Simulation summary

We ran r²SCAN-D4//ωB97X-D3(BJ) on the gas-phase dissociative electron attachment e⁻ + ZrCpBr3 → ZrBr3 + Cp⁻ (remark: not checked against measurements) and found that its minimum energy thermochemically required for the reaction at 0 K is 2.36 eV. When the gas-phase dissociative ionization e⁻ + SiH(NEt2)2 → Si(NEt2)2 + H⁺ + 2 e⁻ is calculated with ωB97M-V//ωB97X-D3(BJ) (remark: not checked against measurements), the minimum energy thermochemically required for the reaction at 0 K is 15.23 eV.